DFT results

| Compound | Symmetry | Case | Method | Result |
|---|---|---|---|---|
| copper gallium oxide | No. 99 | - | r2SCAN+rVV10 | DOS near EF (about ±0.2 eV) 0.340 states/eV per atom; average vF 5.349 10⁵ m/s |
| Mg₂Sn₂STe₃ | No. 47 | (001) in-plane biaxial strain of +3% | PBEsol | DOS near EF (about ±0.2 eV) 0.089 states/eV per atom; total energy per atom referenced to zero strain 13.61 meV atom⁻¹; average in-plane stress (σxx + σyy)/2 (tensile > 0) 2.638 GPa |